Compound & Space group & Case & Theory & Remark & Result \\
\hline
SrGa$_{4}$O$_{7}$ & C2/c & - & r2SCAN & - & shear modulus 37 GPa; Young's modulus 100 GPa \\
CaB$_{2}$C$_{2}$ & I4/mcm & (1 0 1) slab & r²SCAN+rVV10 & - & surface energy 1.69 J/m2 \\
Hf2ZrN4 & Pnma & - & r²SCAN+rVV10 & - & energy of formation -1.88 eV/atom \\
Ca$_{2}$Al$_{3}$Si & R-3m & (20-25) slab & r2SCAN & - & surface energy 0.98 J/m2 \\
Ta$_{2}$NbTe$_{6}$ & C2/m & - & r²SCAN+rVV10 & - & calculated band gap 0.00 eV \\
clinopyroxene CaMnSi$_{2}$O$_{6}$ & - & - & HSE06 & - & largest atomic moment 4.24 μB; magnetisation 0.00 T; lead of parallel spins over the best other order -11 meV per magnetic atom \\
Mo$_{2}$Si & I4/mcm & - & r²SCAN+DMFT at 600 K with a fixed double counting, paramagnetic & - & paramagnet's gap by DMFT 0.0 eV; mass enhancement by DMFT 1.10; electronic heat capacity coefficient γ by DMFT, per formula unit 5.5 mJ/(mol K²); largest instantaneous local moment along one axis by DMFT 1.75 μB; paramagnet's largest lasting local moment along one axis by DMFT 0.10 μB \\
Li$_{8}$Fe$_{4}$O$_{11}$ & P1 & - & r²SCAN+U & - & density 3.58 g/cm³; energy above competing phases 31 meV/atom \\
Ti$_{8}$RhCu$_{3}$ & P4/mmm & - & PBEsol+DMFT at 600 K with a fixed double counting, paramagnetic & - & paramagnet's gap by DMFT 0.0 eV; mass enhancement by DMFT 1.14; electronic heat capacity coefficient γ by DMFT, per formula unit 14.2 mJ/(mol K²); instantaneous local moment by DMFT 1.67 μB; lasting local moment by DMFT 0.08 μB \\
Ge$_{2}$As$_{2}$Te$_{5}$ & P-3m1 & - & r²SCAN+rVV10 & - & calculated band gap 0.27 eV \\
Bi2SiO5 & Cmc21 & - & an optimally tuned hybrid with spin-orbit coupling & - & calculated band gap 4.36 eV \\
Rh$_{5}$AuGa$_{4}$ & R-3m & - & r2SCAN & - & net moment 0.00 μB/atom \\
Hg$_{2}$SnSiP$_{4}$ & I-4 & - & r2SCAN & - & energy of formation -0.06 eV/atom \\
BaCoSiO$_{4}$ & P6$_{3}$ & - & derived from the RPA on the spins' coupling (on r²SCAN+U's orbitals) & too small to rank the orders & lead of the best antiparallel order over parallel spins by the RPA 1.5 meV per magnetic atom \\
Al8Sb7P & F-43m & (110) surface & r2SCAN & - & surface energy 0.64 J/m2 \\
Sr$_{2}$FeAlO$_{6}$ & Fm-3m & - & r²SCAN+U & - & shear modulus 113 GPa; Young's modulus 276 GPa \\